Relaxed structures from a DFT study of a free-standing (101) film of 8 cation layers cut from monoclinic (P21/c) Hf0.5Zr0.5O2; Hf and Zr in alternate planes, with 3 H2O taken up on each face per 41 Å² cell

They can include metastable forms, forms that only their symmetry keeps from distorting, and reference structures, such as a clean host or a free molecule. Many lattices were held, and may come from another functional. Learned potentials proposed many of the starting structures, and made any amorphous part.

A film (12 H, 8 Hf, 38 O and 8 Zr atoms), relaxed in r2SCAN+rVV10:
66
Lattice="5.2088 0 0 0 7.9019 0 0 0 31.2" pbc="T T F"
H 0.145 7.51 7.005
H 0.017 3.802 7.233
H 0.791 6.158 7.506
O 0.827 7.14 7.579
O 0.432 4.351 7.901
H 3.423 0.808 8.129
O 4.315 1.159 8.246
H 1.533 2.239 8.63
H 3.894 2.457 9.108
O 1.605 1.565 9.317
O 3.944 6.465 9.545
Hf 0.18 0.063 9.666
O 3.678 3.156 9.805
Zr 5.065 4.771 9.819
O 1.298 6.267 10.052
O 3.986 0.595 11.115
O 1.041 3.665 11.113
Zr 2.451 2.243 11.296
Hf 2.833 6.665 11.381
O 1.336 0.467 11.557
O 4.15 5.129 11.715
O 3.908 2.616 12.814
O 1.623 5.701 12.794
Hf 0.252 4.239 13.043
Zr 5.037 0.813 13.104
O 1.379 2.45 13.315
O 3.56 7.319 13.31
O 3.982 4.657 14.512
O 0.953 7.7 14.489
Zr 2.419 6.295 14.694
Hf 2.855 2.856 14.802
O 4.327 1.476 15.034
O 1.315 4.464 15.005
O 1.722 1.818 16.167
O 3.919 6.732 16.197
Hf 0.252 0.436 16.399
Zr 5.023 4.9 16.508
O 3.558 3.494 16.712
O 1.378 6.537 16.689
O 3.984 0.843 17.885
O 0.956 3.874 17.89
Zr 2.434 2.479 18.097
Hf 2.857 6.956 18.158
O 1.305 0.677 18.387
O 4.23 5.495 18.407
O 1.547 6.066 19.487
O 3.942 2.826 19.644
Hf 0.231 4.529 19.819
Zr 5.057 1.05 19.906
O 1.384 2.698 20.086
O 3.647 7.53 20.088
O 3.903 4.927 21.146
O 1.075 0.136 21.395
Zr 2.463 6.424 21.383
Hf 2.786 3.229 21.534
O 1.342 4.73 21.657
O 4.212 1.728 21.884
H 1.291 0.835 22.092
H 4.141 1.055 22.572
O 1.713 2.133 22.954
H 0.821 2.485 23.072
O 3.04 6.842 23.301
O 3.438 4.052 23.621
H 3.402 5.035 23.694
H 2.625 7.389 23.971
H 2.756 3.682 24.195

A film (12 H, 8 Hf, 38 O and 8 Zr atoms), relaxed in r2SCAN+rVV10:
66
Lattice="5.2088 0 0 0 7.9019 0 0 0 30.8" pbc="T T F"
H 0.129 7.508 6.992
H 0.002 3.797 7.219
H 0.78 6.158 7.492
O 0.813 7.141 7.565
O 0.417 4.345 7.888
H 3.402 0.8 8.11
O 4.292 1.153 8.228
H 1.507 2.242 8.618
H 3.874 2.452 9.092
O 1.578 1.567 9.305
O 3.923 6.463 9.528
Hf 0.157 0.062 9.652
O 3.661 3.15 9.79
Zr 5.045 4.77 9.803
O 1.275 6.267 10.039
O 3.965 0.592 11.103
O 1.025 3.67 11.098
Zr 2.43 2.243 11.281
Hf 2.812 6.664 11.368
O 1.315 0.468 11.545
O 4.126 5.124 11.698
O 3.888 2.613 12.801
O 1.599 5.708 12.782
Hf 0.232 4.244 13.027
Zr 5.014 0.81 13.094
O 1.356 2.453 13.299
O 3.542 7.313 13.297
O 3.959 4.66 14.491
O 0.932 7.699 14.484
Zr 2.401 6.297 14.687
Hf 2.837 2.859 14.777
O 4.286 1.457 15.02
O 1.293 4.472 14.991
O 1.67 1.842 16.139
O 3.897 6.721 16.198
Hf 0.222 0.425 16.391
Zr 5.005 4.907 16.497
O 3.555 3.483 16.683
O 1.358 6.538 16.694
O 3.947 0.82 17.88
O 0.963 3.934 17.879
Zr 2.396 2.484 18.042
Hf 2.825 6.947 18.196
O 1.279 0.674 18.356
O 4.203 5.488 18.417
O 3.923 2.847 19.556
O 1.54 6.082 19.567
Hf 0.208 4.548 19.822
Zr 5.023 1.046 19.879
O 1.35 2.715 20.006
O 3.654 7.498 20.12
O 3.896 4.883 21.245
O 1.184 0.256 21.301
Hf 2.77 3.178 21.394
Zr 2.437 6.443 21.509
O 1.358 4.666 21.664
O 4.291 1.799 21.813
H 1.336 0.898 22.047
H 4.105 1.042 22.421
O 1.942 2.226 22.992
O 3.658 7.337 22.982
H 1.106 2.593 23.296
H 0.759 5.545 23.321
H 0.111 6.927 23.27
O 0.989 6.482 23.424
H 3.194 7.511 23.808

A film (12 H, 8 Hf, 38 O and 8 Zr atoms), relaxed in r2SCAN+rVV10:
66
Lattice="5.2088 0 0 0 7.9019 0 0 0 30.4" pbc="T T F"
H 0.581 3.68 6.978
O 3.584 4.713 7.366
H 3.703 0.697 7.492
H 2.706 4.265 7.518
H 3.351 5.649 7.474
O 4.539 1.065 7.796
O 1.044 3.854 7.804
H 1.491 2.251 8.368
H 3.937 2.391 8.74
O 1.678 1.495 8.975
O 3.955 6.53 9.123
Zr 5.034 4.752 9.278
Hf 0.158 0.115 9.395
O 3.786 3.032 9.486
O 1.285 6.312 9.541
O 1.046 3.7 10.665
O 3.947 0.576 10.784
Zr 2.412 2.247 10.907
Hf 2.804 6.647 10.967
O 1.313 0.446 11.234
O 4.137 5.112 11.217
O 3.877 2.618 12.432
O 1.591 5.714 12.373
Hf 0.217 4.253 12.588
Zr 4.992 0.807 12.75
O 1.335 2.476 12.904
O 3.568 7.253 12.909
O 3.957 4.659 14.085
O 0.946 7.71 14.112
Zr 2.401 6.291 14.3
Hf 2.824 2.871 14.384
O 4.25 1.433 14.648
O 1.29 4.483 14.59
O 1.646 1.861 15.752
O 3.894 6.713 15.811
Hf 0.222 0.422 16.015
Zr 5.006 4.905 16.1
O 3.553 3.485 16.287
O 1.354 6.536 16.315
O 3.941 0.817 17.495
O 0.964 3.94 17.49
Zr 2.391 2.487 17.651
Hf 2.824 6.942 17.811
O 1.277 0.676 17.968
O 4.199 5.483 18.027
O 3.92 2.847 19.166
O 1.536 6.084 19.182
Hf 0.204 4.549 19.433
Zr 5.019 1.046 19.492
O 1.347 2.717 19.615
O 3.655 7.495 19.734
O 1.185 0.26 20.912
O 3.894 4.883 20.857
Hf 2.767 3.179 21.004
Zr 2.435 6.443 21.122
O 1.355 4.666 21.277
O 4.287 1.798 21.424
H 1.335 0.9 21.658
H 4.101 1.042 22.032
O 1.94 2.228 22.604
O 3.655 7.339 22.596
H 1.105 2.596 22.909
H 0.754 5.546 22.928
H 0.108 6.929 22.884
O 0.986 6.483 23.036
H 3.191 7.513 23.422

A film (12 H, 8 Hf, 38 O and 8 Zr atoms), relaxed in r2SCAN+rVV10:
66
Lattice="5.2088 0 0 0 7.9019 0 0 0 30.8" pbc="T T F"
H 0.921 3.922 6.981
H 4.618 1.296 7.059
H 0.726 6.223 7.133
O 0.994 7.178 7.231
H 1.943 7.105 7.419
O 0.364 4.54 7.457
O 4.25 1.193 7.94
H 2.513 1.301 8.307
H 3.852 2.561 8.725
O 1.776 1.361 8.948
O 3.939 6.47 9.137
Hf 0.175 0.07 9.306
O 3.614 3.217 9.441
Zr 5.05 4.777 9.413
O 1.278 6.269 9.721
O 3.967 0.607 10.734
O 0.971 3.606 10.7
Zr 2.421 2.227 10.919
Hf 2.819 6.676 11.013
O 1.282 0.465 11.227
O 4.178 5.189 11.339
O 3.873 2.634 12.43
O 1.644 5.659 12.411
Zr 5.003 0.827 12.738
Hf 0.226 4.242 12.659
O 1.352 2.455 12.939
O 3.496 7.363 12.942
O 3.961 4.67 14.13
O 0.892 7.671 14.11
Zr 2.389 6.298 14.319
Hf 2.825 2.869 14.423
O 1.285 4.465 14.63
O 4.32 1.512 14.666
O 1.714 1.8 15.782
O 3.886 6.742 15.819
Hf 0.224 0.44 16.022
Zr 4.994 4.907 16.129
O 3.509 3.521 16.335
O 1.35 6.537 16.314
O 3.959 0.851 17.507
O 0.912 3.861 17.507
Zr 2.407 2.483 17.716
Hf 2.83 6.962 17.779
O 1.278 0.679 18.009
O 4.211 5.509 18.029
O 1.529 6.061 19.105
O 3.912 2.832 19.264
Hf 0.204 4.533 19.439
Zr 5.03 1.056 19.526
O 1.357 2.702 19.707
O 3.619 7.537 19.709
O 3.878 4.931 20.768
O 1.048 0.139 21.013
Zr 2.439 6.427 21.004
Hf 2.758 3.234 21.156
O 1.316 4.735 21.279
O 4.186 1.734 21.504
H 1.265 0.836 21.71
H 4.113 1.059 22.19
O 1.688 2.136 22.577
H 0.796 2.486 22.694
O 3.018 6.851 22.92
O 3.413 4.058 23.243
H 3.38 5.04 23.316
H 2.6 7.398 23.588
H 2.731 3.69 23.819

A film (12 H, 8 Hf, 38 O and 8 Zr atoms), relaxed in r2SCAN+rVV10:
66
Lattice="5.2088 0 0 0 7.9019 0 0 0 31.1" pbc="T T F"
H 0.126 7.514 6.976
H 5.207 3.807 7.21
H 0.773 6.164 7.481
O 0.807 7.147 7.553
O 0.415 4.357 7.877
H 3.401 0.819 8.102
O 4.294 1.169 8.221
H 1.51 2.245 8.606
H 3.87 2.468 9.083
O 1.583 1.569 9.291
O 3.92 6.472 9.517
Hf 0.155 0.07 9.639
O 3.652 3.166 9.78
Zr 5.044 4.779 9.793
O 1.276 6.274 10.025
O 3.962 0.602 11.088
O 1.014 3.666 11.086
Zr 2.428 2.247 11.27
Hf 2.809 6.674 11.355
O 1.309 0.472 11.532
O 4.137 5.148 11.693
O 3.884 2.626 12.787
O 1.61 5.696 12.766
Hf 0.228 4.242 13.017
Zr 5.013 0.822 13.08
O 1.359 2.451 13.287
O 3.516 7.348 13.289
O 3.957 4.669 14.482
O 0.903 7.681 14.458
Zr 2.393 6.298 14.665
Hf 2.83 2.865 14.774
O 4.329 1.512 15.015
O 1.284 4.462 14.976
O 1.728 1.783 16.129
O 3.894 6.742 16.166
Hf 0.227 0.433 16.37
Zr 4.999 4.906 16.48
O 3.487 3.547 16.689
O 1.363 6.532 16.659
O 3.964 0.855 17.853
O 0.879 3.819 17.85
Zr 2.404 2.473 18.059
Hf 2.838 6.963 18.127
O 1.272 0.661 18.363
O 4.27 5.56 18.391
O 1.601 5.986 19.434
O 3.892 2.844 19.575
Hf 0.22 4.517 19.787
Zr 5.031 1.076 19.871
O 1.375 2.682 20.059
O 3.559 7.617 20.089
O 3.9 4.935 21.102
O 0.967 0.038 21.346
Zr 2.453 6.419 21.36
Hf 2.792 3.231 21.492
O 1.341 4.726 21.634
O 4.418 1.967 21.851
H 1.238 0.741 22.012
H 5.11 2.032 22.531
O 1.753 1.996 22.854
O 3.109 6.784 23.277
H 2.284 1.497 23.482
H 3.94 7.222 23.479
O 3.279 4.072 23.61
H 3.344 5.065 23.611
H 2.491 3.861 24.124
